DFT results

BNSe [P2₁, monoclinic] was studied in r²SCAN+rVV10, where its ρ equals 3.70 g/cm³, its ΔE vs. competing phases equals 9 meV per atom and its cohesive energy of the solid equals 5.53 eV per atom.

TiNb₄ [I4/m, tetragonal] was studied in isotropic Eliashberg theory in PBEsol, where its isotropic Eliashberg Tc equals 18.0 K.